DFT results

DFT-PBEsol predicts that monoclinic Zr<sub>2</sub>AlSi<sub>2</sub> (No. 15) has a Debye temperature from elastic constants of 509.0 K.
PET-OMat-S (machine-learned potential) gives tetragonal Ir<sub>5</sub>ZnAl<sub>4</sub> (No. 123) a c<sub>44</sub> of 121.5 GPa, an isotropic Poisson ratio (VRH) of 0.274, a polycrystalline longitudinal elastic wave velocity v<sub>l</sub> of 5.259 km s⁻¹, a polycrystalline shear wave velocity of 2.933 km s⁻¹ and a Debye temperature from elastic constants of 405.9 K.
hybrid DFT (HSE06) predicts that tetragonal MnGaGe (No. 129) has a V/N of 17.3 Å³ per atom.
DFT (r2SCAN) gives the (110) surface of Ni3AuZn2 (P4/mmm) (4.0 Å film) a computed E<sub>g</sub> of 0.00 eV.
hybrid DFT (HSE06) predicts that the (100) surface of Nb3Ni5Sb5 (C2) (9.2 Å film) has a computed E<sub>g</sub> of 0.00 eV.
MACE-MPA-0 (machine-learned potential) gives the neutral point defect Va<sub>S</sub> (site 1 of 3) in hexagonal La<sub>3</sub>VAlS<sub>7</sub> (No. 173) (24-atom cell, from the pure elements) (remark: not the ground state) a formation energy E<sub>f</sub> of 3.80 eV.
hybrid DFT (HSE06) gives the (10-10) face of hexagonal AmCl<sub>3</sub> (No. 176) (12.7 Å film) a VBM depth below vacuum of 8.26 eV.
hybrid DFT (HSE06) gives a neutral Mg-on-Ti antisite in Mg2TiO4 (Pbam) (28-atom cell, from the pure elements) (remark: doubtful: it includes the strain energy of another functional's geometry) a formation energy E<sub>f</sub> of 8.27 eV.
DFT-PBEsol predicts that the (100) face of orthorhombic BeHg<sub>2</sub>Te<sub>3</sub> (No. 36) (13.1 Å film) has a VBM depth below vacuum of 5.00 eV.
DFT-PBEsol gives the (110) surface of ScNi2Sb (Fm-3m) (4.4 Å film) (remark: doubtful) a density of states within about 0.2 eV of the Fermi energy of 0.774 states/eV per atom.
r2SCAN+rVV10 predicts that the (10-10) face of hexagonal Y<sub>3</sub>NiAl<sub>3</sub>Ge<sub>2</sub> (No. 189) (11.9 Å film) has a density of states within about 0.2 eV of the Fermi energy of 0.291 states/eV per atom.
DFT (r2SCAN) gives orthorhombic La<sub>3</sub>YBi<sub>2</sub>Sb<sub>2</sub> (No. 65) a formation energy per atom of -1.38 eV/atom.